{"compound": "rhombohedral Cd3Zn2S4Se", "space_group": "#160", "method": "PBE", "conduction-band effective mass [mₑ]": 0.11}
{"compound": "rhombohedral Mg5Cd2O7", "space_group": "#166", "method": "optB88-vdW", "conduction-band effective mass [mₑ]": 0.32}
{"compound": "Ge4SSeTe2", "space_group": "Pm", "method": "GLLB-SC", "conduction-band effective mass [mₑ]": 0.32}
{"compound": "monoclinic Ga5InN6", "space_group": "#10", "system": "on the lattice of Sc5InN6", "method": "r2SCAN", "conduction-band effective mass [mₑ]": 0.22}
{"compound": "trigonal YScGaN3", "space_group": "#156", "method": "PBE", "conduction-band effective mass [mₑ]": 0.37}
{"compound": "orthorhombic ordered InP0.375As0.625", "space_group": "#38", "method": "r2SCAN", "conduction-band effective mass [mₑ]": 0.03}
{"compound": "BaSrZrTiO6", "space_group": "Pmm2", "method": "PBE+U", "remark": "doubtful: the result may have an error that comes from the set-up or the analysis", "conduction-band effective mass [mₑ]": 1.08}
{"compound": "hexagonal La2YAlO6", "space_group": "#187", "method": "mBJ", "conduction-band effective mass [mₑ]": 0.96}
{"compound": "β-magnesium chloride", "space_group": "#164", "system": "+0.5% biaxial strain in the (0001) plane", "method": "LDA", "conduction-band effective mass [mₑ]": 0.35}
{"compound": "tetragonal NaAg2AsS4", "space_group": "#121", "method": "RPBE", "conduction-band effective mass [mₑ]": 0.27}
{"compound": "YGa4BN6", "space_group": "P3m1", "method": "rSCAN", "conduction-band effective mass [mₑ]": 0.23}
{"compound": "TaNbO5", "space_group": "Pmc21", "system": "-3% uniaxial strain along [100]", "method": "PBE", "conduction-band effective mass [mₑ]": 0.64}
{"compound": "tetragonal HfWO5", "space_group": "#107", "method": "vdW-DF-cx", "conduction-band effective mass [mₑ]": 0.43}
{"compound": "antifluorite sodium telluride", "method": "MS2", "conduction-band effective mass [mₑ]": 0.25}
{"compound": "ordered MoS0.5Se1.5", "system": "ultrathin sheet, +1.6% biaxial strain in its plane", "method": "optB86b-vdW", "conduction-band effective mass [mₑ]": 0.46}
{"compound": "tetragonal Ba2ZrTiO6", "space_group": "#123", "system": "+2% uniaxial strain along [001]", "method": "r2SCAN", "conduction-band effective mass [mₑ]": 0.68}
{"compound": "Mg2Cd2Te3Se", "space_group": "C2", "method": "PW91", "conduction-band effective mass [mₑ]": 0.13}
{"compound": "rhombohedral NaCu3O2", "space_group": "#166", "method": "PBE", "conduction-band effective mass [mₑ]": 2.66}
{"compound": "SnGeSi2O8", "space_group": "Cmm2", "system": "+1.6% biaxial strain in the (100) plane, other dimensions held", "method": "PBEsol+D3", "conduction-band effective mass [mₑ]": 0.28}
{"compound": "trigonal Ga5AlSb6", "space_group": "#156", "method": "r2SCAN+rVV10", "conduction-band effective mass [mₑ]": 0.07}
{"compound": "tetragonal cesium lead triiodide", "space_group": "#140", "system": "+3.6% uniaxial strain along [100], other dimensions held", "method": "rSCAN", "conduction-band effective mass [mₑ]": 0.19}
{"compound": "diopside (calcium magnesium metasilicate)", "system": "+2% biaxial strain in the (001) plane, other dimensions held", "method": "PBEsol", "conduction-band effective mass [mₑ]": 0.43}
{"compound": "trigonal ordered WSe1.25Te0.75", "space_group": "#156", "system": "-1.5% uniaxial strain along [1-100]", "method": "PBE+D3(BJ)", "remark": "doubtful", "conduction-band effective mass [mₑ]": 0.44}
{"compound": "trigonal Al2BP3", "space_group": "#156", "system": "on the lattice of Ga2BP3", "method": "PBEsol", "conduction-band effective mass [mₑ]": 0.34}
{"compound": "rhombohedral Mg3GaAlO6", "space_group": "#160", "system": "+1.5% uniaxial strain along [0001], other dimensions held", "method": "PBE", "conduction-band effective mass [mₑ]": 0.33}
{"compound": "tetragonal CsRbBa2Cl6", "space_group": "#123", "method": "PBEsol", "conduction-band effective mass [mₑ]": 0.48}
{"compound": "trigonal WMoSeTe3", "space_group": "#156", "system": "+1% biaxial strain in the (0001) plane, other dimensions held", "method": "rev-vdW-DF2", "conduction-band effective mass [mₑ]": 0.81}
{"compound": "rhombohedral Tl3AsS3", "space_group": "#160", "system": "at 1.5 GPa", "method": "GLLB-SC", "conduction-band effective mass [mₑ]": 0.33}
{"compound": "Al4P2AsSb", "space_group": "Pmm2", "method": "PBEsol", "conduction-band effective mass [mₑ]": 0.27}
{"compound": "cubic BaCaHf2O6", "space_group": "#225", "method": "PBE", "conduction-band effective mass [mₑ]": 0.49}
{"compound": "SnSiO4", "space_group": "P2", "method": "PBE", "conduction-band effective mass [mₑ]": 0.47}
{"compound": "trigonal ZrSi7C8", "space_group": "#156", "method": "GFN1-xTB (tight binding)", "conduction-band effective mass [mₑ]": 4.41}